{"compound": "a (20-21) grain boundary in Ru with O in hole 2", "method": "PET-MAD (a learned potential)", "segregation energy normalised per defect [eV]": -0.965, "GB energy [J/m2]": 0.179, "GB excess volume [Å]": 0.336}
{"compound": "O-doped Cu Σ11(113) GB (interstitial site 1)", "method": "DFT (r2SCAN)", "segregation energy normalised per defect [eV]": -0.632, "GB energy [J/m2]": -0.6, "GB excess volume [Å]": 0.600}
{"compound": "(11-24) GB in Ru with two substitutional S solutes, one at the site of large Voronoi volume and one at the site of small Voronoi volume", "method": "PET-MAD (a learned potential)", "segregation energy normalised per defect [eV]": -1.62, "GB energy [J/m2]": 0.0891, "GB excess volume [Å]": 0.848}
{"compound": "Σ3(112) grain boundary in Mo with S at both interstitial site 1 and the roomy substitutional site (3-fold supercell)", "method": "PET-MAD (a learned potential)", "segregation energy normalised per defect [eV]": -0.872, "GB energy [J/m2]": -0.179, "GB excess volume [Å]": 0.856}
{"compound": "Σ3(112) grain boundary in Co with its roomy atom taken out and its tight atom taken out", "method": "PET-MAD (a learned potential)", "segregation energy normalised per defect [eV]": -1.86, "GB energy [J/m2]": 1.06, "GB excess volume [Å]": 0.0725}
{"compound": "Σ3(111) iridium grain boundary modeled in a 2-fold supercell with an interstitial nitrogen impurity at site 1", "method": "PET-MAD (a learned potential)", "segregation energy normalised per defect [eV]": -0.276, "GB excess volume [Å]": 0.785}
{"compound": "(110) twist grain boundary (Σ = 3) of Cu with a solute S atom in place of the tight-site Cu atom", "method": "PET-MAD (a learned potential)", "segregation energy normalised per defect [eV]": -0.595, "GB energy [J/m2]": 0.416, "GB excess volume [Å]": 0.691}
{"compound": "(20-23) GB in Ru with interstitial C at site 1, S substituting for Ru at the expanded site and the Ru atom at the compressed site removed", "method": "PET-MAD (a learned potential)", "segregation energy normalised per defect [eV]": -1.28, "GB energy [J/m2]": 0.684, "GB excess volume [Å]": 0.926}
{"compound": "Σ3 (110) twist grain boundary in Mo with C at interstitial site 1", "method": "DFT (r2SCAN)", "segregation energy normalised per defect [eV]": -0.596, "GB energy [J/m2]": 0.247, "GB excess volume [Å]": 0.247, "GB resistance-area product (RA) [fΩ m²]": 1.347}
{"compound": "Mo Σ5(310) grain boundary co-doped with one P atom in void 1 and one S atom in place of Mo at the roomy site", "method": "PET-MAD (a learned potential)", "segregation energy normalised per defect [eV]": -1.38, "GB energy [J/m2]": -1.17, "GB excess volume [Å]": 1.79}
{"compound": "Σ5(210) boundary in iridium modeled in a 2-fold cell with P occupying interstice 1 and B occupying interstice 2", "method": "LDA (VASP, on a learned potential's structure)", "segregation energy normalised per defect [eV]": -1.78}
{"compound": "a Σ7(123) grain boundary in Ir with Cl for its tight atom", "method": "PET-MAD (a learned potential)", "segregation energy normalised per defect [eV]": -1.51, "GB energy [J/m2]": 0.552, "GB excess volume [Å]": 0.937}
{"compound": "Σ3 twist (110) grain boundary in Mo with O in hole 1 and S for its tight atom, in a 2-fold cell", "method": "PET-MAD (a learned potential)", "segregation energy normalised per defect [eV]": -1.10, "GB energy [J/m2]": -0.18, "GB excess volume [Å]": 0.504}
{"compound": "Mo Σ3(111) GB + V_Mo (tight site)", "method": "LDA (Quantum ESPRESSO, on a learned potential's structure)", "segregation energy normalised per defect [eV]": -3.04}
{"compound": "Σ = 9 (221) grain boundary in Co with solute B in interstitial void 1", "method": "DFT (r2SCAN)", "segregation energy normalised per defect [eV]": -1.73, "GB excess volume [Å]": 0.397}
{"compound": "a Σ19(331) grain boundary in Cu with Si in hole 1", "method": "r²SCAN (our DFT code, relaxing)", "segregation energy normalised per defect [eV]": -0.0944, "GB energy [J/m2]": 0.812, "GB excess volume [Å]": 1.10, "GB resistance-area product (RA) [fΩ m²]": 0.5264}
{"compound": "Σ5(210) iridium grain boundary with silicon occupying interstitial position 1", "method": "DFT (r2SCAN)", "segregation energy normalised per defect [eV]": -1.42, "GB energy [J/m2]": 0.246, "GB excess volume [Å]": 0.903, "GB resistance-area product (RA) [fΩ m²]": 0.636}
{"compound": "(10-11) ruthenium grain boundary decorated with carbon in interstice 1 and oxygen in interstice 2", "method": "PET-MAD (a learned potential, grain ang: 16, relaxed ang: 12)", "segregation energy normalised per defect [eV]": -0.725, "GB energy [J/m2]": -1.37, "GB excess volume [Å]": 0.866}
{"compound": "(10-14) grain boundary in Ru with C substituted at the small-volume site", "method": "PET-MAD (a learned potential)", "segregation energy normalised per defect [eV]": -0.782, "GB energy [J/m2]": 1.09, "GB excess volume [Å]": 0.338}
{"compound": "(10-11) grain boundary in Ru with Cl substituted at the small-volume site", "method": "DFT (r2SCAN)", "segregation energy normalised per defect [eV]": -1.84, "GB excess volume [Å]": 1.06, "GB resistance-area product (RA) [fΩ m²]": 0.7223}
{"compound": "Ir Σ27(115) with P_i at GB site 2 and H_i at GB site 3", "method": "PET-MAD (a learned potential)", "segregation energy normalised per defect [eV]": -1.28, "GB energy [J/m2]": 0.415, "GB excess volume [Å]": 0.636}
{"compound": "W Σ3(112) with Si_W at the tight GB site (2× cell)", "method": "r²SCAN (VASP, on a learned potential's structure, mesh ang: 45)", "segregation energy normalised per defect [eV]": -0.405, "GB energy [J/m2]": 0.613}
{"compound": "(21-30) ruthenium grain boundary decorated with oxygen in interstice 1 and sulfur in interstice 2", "method": "PET-MAD (a learned potential)", "segregation energy normalised per defect [eV]": -1.84, "GB energy [J/m2]": -0.422, "GB excess volume [Å]": 0.750}
{"compound": "Mo Σ5(310) grain boundary co-doped with one B atom in void 1 and one S atom in place of Mo at the roomy site", "method": "PET-MAD (a learned potential)", "segregation energy normalised per defect [eV]": -1.77, "GB energy [J/m2]": -1.96, "GB excess volume [Å]": 1.27}
{"compound": "(10-13) ruthenium grain boundary with the atom at the spacious site removed", "method": "DFT (r2SCAN)", "segregation energy normalised per defect [eV]": -0.201, "GB energy [J/m2]": 2.67, "GB excess volume [Å]": 0.691, "GB resistance-area product (RA) [fΩ m²]": 0.6818}
{"compound": "second variant of the Σ13(134) iridium grain boundary with the atom at the small-volume site removed", "method": "PET-MAD (a learned potential)", "segregation energy normalised per defect [eV]": -1.91, "GB energy [J/m2]": 1.70, "GB excess volume [Å]": 0.333}
{"compound": "Σ13(510) Rh grain boundary with B at interstitial site 3 and B substituted at the tight site", "method": "DFT (r2SCAN)", "segregation energy normalised per defect [eV]": -1.04, "GB energy [J/m2]": 0.696, "GB excess volume [Å]": 0.528, "GB resistance-area product (RA) [fΩ m²]": 0.4728}
{"compound": "Σ = 5 (210) coincidence-site-lattice boundary in Rh with P occupying interstitial void 1 in a 2-fold cell", "method": "LDA (VASP, on a learned potential's structure)", "segregation energy normalised per defect [eV]": -2.13, "GB energy [J/m2]": 0.651}
{"compound": "W Σ3(112) GB with interstitial B (site 1) and substitutional Si (small-volume site) in a 2× supercell", "method": "PET-MAD (a learned potential)", "segregation energy normalised per defect [eV]": -0.825, "GB energy [J/m2]": -0.337, "GB excess volume [Å]": 0.881}
{"compound": "a (10-15) grain boundary in Ru with C in hole 3 and S for its roomy atom and O for its tight atom", "method": "PET-MAD (a learned potential)", "segregation energy normalised per defect [eV]": -1.19, "GB energy [J/m2]": -0.0410, "GB excess volume [Å]": 1.16}
{"compound": "Cu Σ11(113) with C_i at GB site 1, C_Cu at the loose site and a vacancy V_Cu at the tight site (cell ×3)", "method": "PET-MAD (a learned potential)", "segregation energy normalised per defect [eV]": -0.658, "GB energy [J/m2]": -0.0546, "GB excess volume [Å]": 0.772}
{"compound": "Σ3(112) grain boundary in Mo with S at interstitial site 1 and C at interstitial site 2, in a 3-fold supercell", "method": "PET-MAD (a learned potential)", "segregation energy normalised per defect [eV]": -0.358, "GB excess volume [Å]": 0.561}